Simulation summary

| formula | symmetry | system | method | remark | result |
|---|---|---|---|---|---|
| a shorted capacitor of polar (Pca21) Hf0.5Zr0.5O2 (001) between Ta-ended TaN(111) electrodes | - | 8 cation planes thick, ordered alloy, rock-salt TaN strained to fit the film, abrupt single-domain model, polarization counted from cubic fluorite, with 1/2 O added for each outermost cation at its top interface, polarized away from the top interface, at the interface that the polarization points toward | r2SCAN+rVV10 | not checked against measurements; an electrode reconstructed | areal density of O(film)–Ta(electrode) contacts 10.1 per nm²; shortest contact distance between film O and electrode Ta atoms 2.00 Å; average contact length d_avg from oxygen in the film to tantalum in the electrode 2.14 Å; areal density of Zr(film)–Ta(electrode) contacts 15.1 per nm²; shortest contact distance between film Zr and electrode Ta atoms 2.89 Å; average contact length d_avg from zirconium in the film to tantalum in the electrode 3.31 Å |
| the gas-phase dissociation ZnMe2(NHMe2) → ZnMe2 + HNMe2 | - | - | CCSD(T)//ωB97X-D3(BJ) | not checked against measurements | bond dissociation energy (BDE) at 0 K 0.49 eV |
| SiMe3Cl adsorbed on diamond(111), with one H on each top C atom | - | coverage 1.14 per nm², intact | r2SCAN+rVV10 | - | Bader charge on the adsorbate (net, positive for electron loss) -0.02 e; vacuum-level change caused by the adsorbate -0.37 eV |
| surface reaction CH3NC(CH3)NCH_ads → CH2NC(CH3)NCH_ads + H_ads on RuAl(110), Al/Ru termination | - | - | r2SCAN+rVV10//rev-vdW-DF2 | not checked against measurements; the slab's lower magnetic state isn't used | ΔE of reaction with adsorbates at infinite separation -0.13 eV |
| α-AlF3(01-12) at its sixfold site | - | ligand transfer F* + SOCl2 → Cl* + SOFCl, which hands Cl to a top Al atom (originally bonded to 6 F), 1.92 nm² cell | ωB97M-V//r2SCAN+rVV10 | not checked against measurements | adsorption energy of the unreacted molecule (negative = exothermic) -1.61 eV; reaction energy at infinite separation of both reactants and products 0.15 eV; reaction energy with products still adsorbed, relative to the separated reactants -0.86 eV; E_des of the gaseous product 1.01 eV |
| sulfur-containing [1-10] symmetric tilt boundary Σ11(113) in bcc molybdenum | - | interstitial solute, areal density 1.01 nm⁻² | r2SCAN | - | min. S-Mo interatomic distance, d_min 2.36 Å; q_Bader(S solute) -1.29 e; additional expansion perpendicular to the boundary plane vs. the clean boundary 0.09 Å |
| hydroxylated (0001) surface of α-Al2O3 at a bridging OH coverage of 15.3 nm⁻² | - | band of the Hf-O stretch of OH bonded to Hf (mixed with the symmetric Al-O stretch of OH bonded to two Al and Hf; one mode per cell) at the reacting site after the step O-HfCl3* + H2O → O-HfCl2(OH)* + HCl (earlier: HfCl4 binds at O-H and loses Cl as HCl), supercell cross-section 1.4 nm² | r2SCAN+rVV10 | not checked against measurements; the product may have lower forms; less sure, as it couples to atoms that were held | IR intensity per cell with the field normal to the surface 25 km/mol |
| 2×1-reconstructed Ge(100) with OH and H sharing each dimer and no alternation of the OH side along the row | - | reaction O-H* + MgCp2 → O-Mg(C5H5)* + CpH (first ligand exchange), periodic surface cell, 1.28 nm² | r2SCAN+rVV10 | - | Mg-O bond length of the newly formed bond in the product 1.87 Å |
| hexagonal La2O3 | - | Ge_La center, charge -2, spin 1/2, about C1 symmetry, nucleus: La with 7 O at 2.33 to 3.15 Å, 3.71 Å from the atom with the most spin | PBEsol on HSE06 geometries | this charge is never the stable one | atomic spin population (Voronoi partitioning) 0.044 electrons |
| ZnO | - | Cu_Zn-N_O pair, charge -1, spin 1/2, about C3v symmetry, nucleus: N with 1 Cu at 1.87 Å and 3 Zn at 1.92 Å, part of the defect, 1.87 Å from the atom with the most spin | HSE06 | - | ¹⁴N isotropic hyperfine coupling constant 20.0 MHz; ¹⁴N anisotropic hyperfine constant b (A∥ = a + 2b) 8.87 MHz; ¹⁴N NQCC 1.20 MHz; asymmetry of the EFG tensor 0.00; atomic spin population (Voronoi partitioning) 0.183 electrons; N_s↑ − N_s↓ in the atom's PAW sphere 0.009 electrons |
| NiSi | Pnma | pair of off-center substitutional N atoms on Ni sites, MnP-type structure, 96-site supercell | PBEsol on rescaled r2SCAN geometries | not checked against measurements; may include binding to the vacancy beside N; the two sharing one site, which wasn't tried, may be lower; the interaction reaches far, so further shells and periodic images may matter | E_b of the most stable configuration found (E_b > 0 for attraction) 1.554 eV |
| amorphous ternary oxide containing indium and gallium in a mole ratio of 1 to 2 | - | O atom (neighbours Ga at 1.84 Å (which has 4 O), In at 2.03 Å (4 O), In at 2.23 Å (4 O); 3.54 Å from the defect) at an O vacancy (charge 0; the missing O was bonded to 1 In and 2 Ga; nearest metals In at 1.6 Å, Ga at 1.7 Å, Ga at 2.4 Å, Ga at 3.2 Å and Ga at 3.7 Å), broadening of 1 eV, energy axis shifted so the ZnO peak matches experiment | LAK with a full core hole on r2SCAN geometries | not checked against measurements; a learned potential made the glass | peak absorption cross section at the oxygen K edge (1st peak out of 4) 0.86 Mb; O K-edge XAS peak cross-section (peak 2 of 4) 0.71 Mb; σ_abs at the 3rd of 4 O K-edge peaks 0.72 Mb; oxygen K-edge X-ray absorption cross section at peak 4 of 4 0.54 Mb |
| interstitial carbon close to the interface of SiO2 with the (11-20) face of 4H-SiC | - | 0.7 Å into the amorphous SiO2 from interface 2, bonded to 1 C + 1 O at charge +2, bonded to 1 C + 1 O + 1 Si at charge -2 | HSE06 | one site in one model | net spin moment, q = 0 0.00 μ_B; length of the shortest bond formed by the C atom, with O, charge state 0 1.209 Å; intrinsic atomic orbital (IAO) partial charge of C in charge state 0 0.11 e |
| amorphous ternary oxide containing indium and gallium in a mole ratio of 2 to 1 | - | O atom (bonded to 3 In; 3.00 Å from the defect) at interstitial H (charge +1; as a hydroxyl; nearest metals In at 2.6 Å, Ga at 2.6 Å, In at 2.7 Å, In at 2.8 Å and In at 3.5 Å) | LAK on r2SCAN geometries | such values missed their lab check; a learned potential made the glass | ¹⁷O C_Q 2.42 MHz |
| amorphous ternary oxide containing gallium and zinc in a mole ratio of 1 to 2 | - | O atom (bonded to 1 Ga and 2 Zn; 3.53 Å from the defect) at an O vacancy (charge +2; the missing O was bonded to 4 Zn; nearest metals Zn at 2.2 Å, Zn at 2.6 Å, Zn at 2.8 Å, Ga at 3.1 Å and Zn at 3.3 Å) | r2SCAN | such values missed their lab check; a learned potential made the glass; includes a lasting rearrangement of the glass | ¹⁷O C_Q 4.53 MHz; asymmetry η_Q of the quadrupole coupling tensor 0.87 |
| MoTe2 (2H polytype, P63/mmc) containing 5.4×10²⁰ Hf atoms per cm³ on 4.17% of its Mo lattice sites | - | bulk layered crystal, periodic array of neutral dopants, at the undoped r2SCAN+rVV10 lattice, site symmetry mm2 | r2SCAN+rVV10 | not checked against measurements; another form is close in energy, and other methods may prefer it | mean lattice strain Δa/a on cell relaxation 0.210 %; fractional change in the c lattice constant if the supercell were relaxed -0.161 %; strain ⊥ c expected on cell optimisation 0.395 %; (Δa/a)/N_dopant 3.88 Å^3; theoretical strain-induced band-gap shift (dopant lattice strain only) -0.019 eV |
| MgO | - | Ga_Mg-V_O pair, ground-state configuration in each charge state | DD-r2SCAN | not checked against measurements | P_min (q = -1, E_F at VBM), lowest principal value of the elastic dipole tensor P_ij (P > 0 for expansion) 14.2 eV; middle principal elastic dipole moment at charge -1, Fermi level at VBM (sign convention: positive expands the crystal) 17.3 eV; highest principal component of the elastic dipole tensor, P_max (charge state -1, Fermi level at the valence band maximum, positive for expansion of the host) 17.3 eV |
| Hf(CH3)2* + H* → Hf(CH3)* + CH4* on HfN(100) (Hf/N termination) | - | - | r2SCAN+rVV10//rev-vdW-DF2 | the same calculation in rev-vdW-DF2 missed its lab check; only an estimate, as no saddle converged | E_act vs. separately adsorbed reactants 1.61 eV |
| monoclinic HfO2 | P2_1/c | substitutional vanadium on the hafnium site, charge 0, spin 1/2, about C1 symmetry, nucleus: O with 1 V at 2.08 Å and 3 Hf at 2.15 to 2.25 Å, 2.08 Å from the atom with the most spin | r2SCAN on HSE06 geometries | in a test radical the isotropic part was over 25% off the all-electron value | ¹⁷O Fermi contact term 1.82 MHz; axial component of the ¹⁷O hyperfine tensor, (A∥ − A_iso)/2 1.92 MHz |
| amorphous ternary oxide containing indium and zinc in a mole ratio of 1 to 2 | - | O atom (bonded to 1 In and 3 Zn; 3.47 Å from the defect) (the higher in coupling of 2 such) at an O vacancy with one H 4.2 Å away (charge -1; as H on metal; the missing O was bonded to 2 In and 2 Zn; the metals nearest to the vacant site are In at 1.6 Å, Zn at 2.0 Å, Zn at 2.5 Å, In at 3.1 Å and Zn at 3.3 Å) | HSE06 on r2SCAN geometries | such values missed their lab check; a learned potential made the glass; it may ionize in a larger cell; metals trap two of the electrons, and in HSE06 such forms are almost never as stable as charge +1 | ¹⁷O C_Q -1.73 MHz |
| AlN | - | Hf_Al-Li_Al pair, charge 0, spin 1/2, about C1 symmetry, nucleus: Al with 4 N at 1.87 to 1.89 Å, 1.89 Å from the atom with the most spin, the lower in isotropic coupling's size of 2 such | HSE06 | the isotropic part lacks core polarization | principal ²⁷Al hyperfine coupling of smallest magnitude -25.3 MHz; ²⁷Al principal hyperfine constant A_ii (middle in magnitude) -28.4 MHz; largest-magnitude principal value of the ²⁷Al hyperfine tensor -29.2 MHz |
| Be-doped 3C-SiC (F-43m, 7.6×10²⁰ cm⁻³, 1.56% of Si sites substituted) | - | without spin-orbit coupling, r2SCAN cell size and shape kept as before doping, periodically spaced neutral dopants, local point group 3m | LAK on r2SCAN geometries | not checked against measurements; another form is close in energy, and other methods may prefer it | spectral weight retained by the unfolded band at E_F 72 %; beryllium admixture in the band at the Fermi energy 4.4 %; contribution of the replaced host atom to the band at the Fermi surface before doping 0.4 % |
| gas-phase proton-transfer reaction Al(CH3O)Cl2 + CH3OH → Al(CH3O)2Cl + HCl | - | - | collision-limit rate theory on ωB97M-V//ωB97X-D3(BJ) | this method missed its lab check on rates; no saddle was found, and the real rate may be far lower; the pair may be trapped as a complex | log10 k_∞ at 100 °C (upper limit, k_∞ in cm³ molecule⁻¹ s⁻¹) -13.4; log10 k_∞ at 200 °C (upper limit, k_∞ in cm³ molecule⁻¹ s⁻¹) -12.8; log10 k_∞ at 300 °C (upper limit, k_∞ in cm³ molecule⁻¹ s⁻¹) -12.4; log10 k_∞ at 400 °C (upper limit, k_∞ in cm³ molecule⁻¹ s⁻¹) -12.1 |
| SiO2 on Si0.75Ge0.25(001) biaxially strained to the Si lattice constant | - | Ge atom (bonded to 4 Si at 2.39 to 2.54 Å; 2.3 Å from the defect's centre; 0.5 Å into the Si0.75Ge0.25 from the interface) at a Ge vacancy (charge -1; spin moment 1 μB; 2.1 Å into the Si0.75Ge0.25 from the interface) in a stack | PBEsol ΔSCF on HSE06 geometries | atoms' shifts narrowly missed their lab check; one small model of the interface; the alloy is an ordered stand-in | initial-state (IS) core-level shift ΔE_IS of Ge 2p, with the mean binding energy inside the defect-free Si0.75Ge0.25 taken as zero -0.55 eV; Ge 2p final-state shift vs. the average peak position in the interior of the pristine Si0.75Ge0.25 0.14 eV |